{"compound": "TiCrTa2O8", "space_group": "Imm2", "method": "BLYP", "remark": "doubtful: it includes the strain energy of another functional's geometry", "energy of mixing ΔE_mix (reference states: CrTaO4 and TiTaO4, both in space group I41md) [meV per atom]": -7.115}